DFT results

Q: What does r²SCAN+rVV10 give for the reaction O-SbCl2* + H → O-SbCl* + HCl (ligand's removal by a hydrogen atom; following O-H* + SbCl3 → O-SbCl2* + HCl; the grafted Sb is bonded to one O of the surface) on hydroxylated α-cristobalite SiO<sub>2</sub>(101) with 4.9 single silanols per nm² (1.63 nm² cell) (remark: not checked against measurements)?
A: The activation barrier (from the adsorbed state) is 0.06 eV, the transition-state energy (relative to the separated reactants) is -0.04 eV, the reverse barrier (from the adsorbed products) is 1.00 eV and the overall barrier (largest rise from any state to a later one, desorption included) is 0.40 eV.